- Pt5Cu2Ga (space group Pbam): GGA-PBEsol bulk modulus 237 GPa
- FeCo6Pd (space group P3m1): EAM (force field) bulk modulus 174 GPa
- Zr4HfTaMo2C8 (space group C2/m): SevenNet-0 (machine-learned potential) bulk modulus 259 GPa
- SrMgPdAg (space group R3m): SevenNet-l3i5 (machine-learned potential) bulk modulus 35 GPa
- Zr4N3O (space group Cmmm): r²SCAN bulk modulus 239 GPa
- Hg2Zn2STe3 (space group Cm): Stillinger-Weber (force field) bulk modulus 54 GPa
- RbTl2F7 (space group Cmmm): GGA-PBEsol bulk modulus 58 GPa
- Ga8Al4AsPSb10 (space group Cm): PET-OMAD-S (machine-learned potential) bulk modulus 52 GPa
- LaY5AsP5 (space group P1): PET-MAD-S 1.6 (machine-learned potential) bulk modulus 79 GPa
- TiTa4Nb5 (space group P4/mmm): PET-OMat-S (machine-learned potential) bulk modulus 163 GPa
- KMgSbBr4Cl2 (space group C2): HSE bulk modulus 14 GPa
- NpRh3 (space group R-3m): GGA-PBEsol bulk modulus 229 GPa
- IrRh5Pt4 (space group P4/mmm): SevenNet-l3i5 (machine-learned potential) bulk modulus 261 GPa
- Nb2CrMo3 (space group R-3m): PET-OMat-S (machine-learned potential) bulk modulus 209 GPa
- In5GaNP4As (space group R3): PET-OMAD-S (machine-learned potential) bulk modulus 71 GPa
- HfTa3Sb4 (space group R3): PET-OMat-S (machine-learned potential) bulk modulus 131 GPa
- MgLaCu2Ga2 (space group P-3m1): MACE-MPA-0 (machine-learned potential) bulk modulus 63 GPa
- Mg3RhPt2 (space group P-3m1): GGA-PBEsol bulk modulus 134 GPa
- LaCoPdP2 (space group P4/nmm): GGA-PBEsol bulk modulus 157 GPa
- NaCl-type GaAs: r²SCAN bulk modulus 84 GPa; vs lab value: GaAs (zincblende, F-43m): bulk modulus = 74.8 GPa
- KTlLiRhF6 (space group F-43m): GGA-PBEsol bulk modulus 53 GPa
- Cs2AuCdO (space group P21/m): GGA-PBEsol bulk modulus 17 GPa
- Y6In2NO (space group Fm-3m): GGA-PBEsol bulk modulus 92 GPa
- AgAl3As2Se2 (space group P-4m2): GGA-PBEsol bulk modulus 66 GPa
- In3GaAs2Sb2 (space group Amm2): GGA-PBEsol bulk modulus 50 GPa
- MgNi2Te3 (space group P6_322): GGA-PBEsol bulk modulus 82 GPa
- Mg3CdIr4Rh4Al4 (space group P-43m): PET-OMat-S (machine-learned potential) bulk modulus 175 GPa
- BaLa2Se3 (space group P-3m1): GGA-PBEsol bulk modulus 63 GPa
- NbCoPtAl (space group F222): r²SCAN bulk modulus 193 GPa
- BaSr3Si8 (space group P-3m1): r²SCAN bulk modulus 60 GPa
- TaNi (space group P4/nmm): GGA-PBEsol bulk modulus 230 GPa
- Ta2PtGe2 (space group C2/m): r²SCAN bulk modulus 186 GPa